PBE run on cubic perovskite KZnF₃, neutral potassium vacancy, cell size N_atoms = 35 finished: computed widest band gap in the vicinity of the Fermi level = 3.917 eV, computed E_gap (HOMO-LUMO) = 0.000 eV
rSCAN run on ordered Ba₀.₅Ca₀.₅Al₄ (space group Cmmm, no. 65) finished: N(E) within ~0.4 eV of EF = 0.259 states/eV per atom
PBE run on InGa₂Al₃As₄P₂ (space group P1, no. 1) finished: hole eff. mass (directional harmonic avg.) = 0.193 m_e
PBEsol run on W3MoO12 (space group P4mm) finished: formation energy = -2.13 eV atom⁻¹
PET-MAD-S 1.6 (machine-learned potential) run on Ga3P2As (space group I-4m2), (100) surface, 3.9 Å film finished: E_surf = 0.64 J m-2
r²SCAN run on AuCuSn₈ (space group C222, no. 21), (010) surface plane, 11.6 Å thin film (remark: doubtful: it includes the strain energy of another functional's geometry) finished: E_surf = 0.38 J m-2
PBE run on α-CdSO₄ (space group Pmn2₁, no. 31), (100) surface plane, 13.2 Å thin film finished: ionisation energy = 7.59 eV
PBE+D3(BJ) run on TaMoS₄ (space group Pm, no. 6), 2D form, 1 monolayer finished: ⟨dNN⟩ = 2.428 Å, thickness t measured between outermost atomic centres = 3.138 Å, a-axis lattice constant = 3.246 Å, b = 5.628 Å